| Crystal | Theory | Shortest adsorbate-to-substrate Sc–Si bond distance [angstrom] | Nearest-neighbor distance from adsorbate Sc to surface Sc [angstrom] | Shortest adsorbate-to-substrate C–Sc bond distance [angstrom] | Shortest adsorbate-to-substrate H–Sc bond distance [angstrom] | Longest Sc-C bond length in the adsorbate [angstrom] | Largest C-C bond length inside the adsorbate [angstrom] |
|---|---|---|---|---|---|---|---|
| Sc(cyclo[C(CH2)CHCHCHCH])(MeCp) adsorbed on Sc/Si-terminated ScSi(010) (axes c < a < b) | rev-vdW-DF2 | 2.81 | 3.42 | 2.38 | 2.13 | 2.64 | 1.50 |